First-principles data

ordered Hg0.4Zn0.6O (space group P21) by r²SCAN+rVV10 → calculated band gap 0.9 eV
CuMg3O4 (space group Cmmm) by r²SCAN+U → formation energy -2.5 eV per atom
LaBiFe2O6 (space group R3) by r2SCAN → formation energy -2.1 eV per atom
YMoAlC (space group Amm2) by r2SCAN → density 5.72 g/cm³, energy above competing phases 64 meV/atom, cohesive energy 5.65 eV/atom, states at Fermi level 0.44 per eV per atom
Hf3TaFe8 (space group P3m1), double counting: fixed, kelvin: 600 by r²SCAN+DMFT at 600 K with a fixed double counting → magnetic ions' share of the states at the poorer edge of the gap by DMFT, taken as 0 if there is no gap or a wide band sets it 0.00 %
Tc5RuSb (space group Pbcm), no spin by r2SCAN → formation energy 0.0 eV per atom
NiAs-type CrSe (space group P63/mmc), (10-11) surface by r²SCAN+rVV10 → work function 4.0 eV
AlVSiBO6 (space group P21/c) by r²SCAN+U → volume 9 Å³ per atom
Mg4TiN4 (space group P-1) by the RPA on a reaction (on r²SCAN's orbitals) → energy given off on taking up O2 by the RPA 9.52 eV per molecule
CaHg2O3 (space group Cmcm) by r2SCAN → density 8.17 g/cm³, energy above competing phases 27 meV/atom, cohesive energy 3.31 eV/atom
Pt3AgO (space group Pm) by r2SCAN (remark: the magnetic order is undecided) → net magnetic moment 0.1 μB per atom
Ga2N (space group C2221) by r2SCAN → formation energy -0.4 eV per atom